First-principles data

According to DFT-PBEsol, Ta7Nb12N20 (P-6m2, No. 187) has a volume of 11 Å³/atom. According to r²SCAN+D4, Bi(TeO3)I (Pnma, No. 62) has a density of 6.65 g/cm³ and an energy above competing phases of 42 meV/atom. At the RPBE level, the (100) LaCuPd2S4 surface (P42/mmc, No. 131) shows an adsorption energy of O by RPBE of 1.22 eV, an adsorption energy of CO by RPBE of -1.04 eV and an adsorption energy of O less that of CO by RPBE of 2.27 eV. At the r²SCAN+rVV10 level, Na6Li6MgO7 (R-3, No. 148) shows a bulk modulus of 47 GPa. According to DFT-r2SCAN, Li2AlNbO4 (P63/mmc, No. 194) has a volume of 9 Å³/atom. According to DFT-HSE06, KCaAgSnO4 (P21/c, No. 14) has a calculated least direct gap of 3.04 eV. At the DFT-r2SCAN level, Li3Fe6Ge4 (Immm) shows a volume of 14 Å³/atom. According to DFT-r2SCAN, the (100) La7ThTa7SiO32 surface (P1, No. 1) has a surface energy of 0.9 J/m2. According to r²SCAN+rVV10, Li4TiSe4 (Pnma, No. 62) has a volume of 22 Å³/atom. At the DFT-r2SCAN level, Gd8AgGa7O24 (P21/c) shows an energy of formation of -2.8 eV/atom. According to r²SCAN+U, Li3Mg5Ti14Si2O32 (P1, No. 1) has a shear modulus of 69 GPa and a Young's modulus of 179 GPa. According to G0W0@r²SCAN, Hf3O3N2 (Cmcm, No. 63) (start: r²SCAN) has a least direct gap by G0W0 from r2SCAN of 5.18 eV and an excess of the least direct gap over the band gap by G0W0 from r2SCAN of 0.18 eV. At the r²SCAN, with faces that a learned potential relaxed and DFT didn't level, Hf8PdZn2Tl2 (I4/mmm, No. 139) shows a formation energy of a 5 nm particle, from slabs that a learned potential relaxed and DFT didn't of 0.057 eV per atom. According to r²SCAN+rVV10, Cs3CuWSeS4 (P21/m, No. 11) has an energy of formation of -1.1 eV/atom. According to the study of adsorption in HSE06 (starting from r²SCAN+rVV10's structures), the (001) Ca3GeI2 surface (C2/m, No. 12) (slab: large) has an adsorption energy of CO by HSE06 of -0.50 eV. According to DFT-r2SCAN, the (2-1-12) surface of Sc7As3S6 (P-31m) has a surface energy of 0.6 J/m2. According to DFT-r2SCAN, chalcopyrite ZnSnN2 has a volume of 13 Å³/atom. At the DFT-r2SCAN level, Nb3N (Pnma, No. 62) shows a bulk modulus of 207 GPa. At the DFT-r2SCAN level, MnSn (Pnma, No. 62) shows a largest atomic moment of 3.84 μB, a magnetisation of 0.00 T, a size of the spin polarisation at Fermi level of 0.00 % and a lead of parallel spins over the best other order of -95 meV per magnetic atom. At the DFT-r2SCAN level, the (310) BaNiP surface (Cmce, No. 64) (non-spin-polarized) shows a work function of 1.9 eV. At the DFT-r2SCAN level, KBC7 (Pm, No. 6) shows a volume of 13 Å³/atom. According to DFT-r2SCAN, AcGe3 (I4/mmm, No. 139) has an energy of formation of -0.4 eV/atom. According to DFT-r2SCAN, Na3CrGe12Te16 (R3m, No. 160) has a volume of 29 Å³/atom. At the DFT-r2SCAN level, Hf2N2Te (Immm, No. 71) shows a bulk modulus of 124 GPa. At the r²SCAN+rVV10 level, Ca6Mg2Sb2Te5 (R-3m, No. 166) shows an energy of formation of -1.6 eV/atom. According to DFT-r2SCAN, TlPrF4 (Pnma, No. 62) has a density of 7.07 g/cm³ and an energy above competing phases of 3 meV/atom. At the DFT-r2SCAN level, Mg18Ni8ZnGaSb8Te12 (Pm) shows an energy of formation of -0.7 eV/atom. At the BEEF-vdW, on RPBE's structures level, the (111) surface of YPd6O8 (Fm-3m) (slab: large) shows an adsorption energy of OH by BEEF-vdW of 0.48 eV, an adsorption energy of OOH by BEEF-vdW of 3.24 eV and an adsorption energy of OH less that of OOH by BEEF-vdW of -2.76 eV. According to r²SCAN+rVV10, the (100) Cs2ZrO3 surface (Cmcm, No. 63) has a surface energy of 0.3 J/m2. At the DFT-HSE06 level, Li16Zn8Al16Se37S2 (P1, No. 1) shows a calculated band gap with spin-orbit coupling of 3.17 eV. According to r²SCAN+rVV10, Cs10LiCu4Nb4AsTe20 (C2) has a net moment of 0.0 μB/atom. At the DFT-r2SCAN level, the (01-13) surface of Ga2AlP3 (P3m1) (remark: may be polar) shows a surface energy of 1.1 J/m2.